Task: estimate the PBEsol ΔSCF on r2SCAN+rVV10 geometries result for a Sn atom (in C8H25N4Sn; bonded to 4 N, and to O of the surface) of reacted Sn(NMe2)4 (turned into C8H25N4Sn (with H from the slab, on Ga and O)) on amorphous InGaZnO4 with 6.9 OH groups/nm² (θ = 0.86 nm⁻²) (remark: its lab check passed, but had no case like this; one small patch, and a learned potential made the glass; the surface is metastable, as it has a lower form; its calibration, in a metal, may not carry over; other products may be lower).
Answer: Sn 3d5/2 binding energy (referenced to the vacuum level of the adsorbate-free surface, calibrated to one measured line) 491.63 eV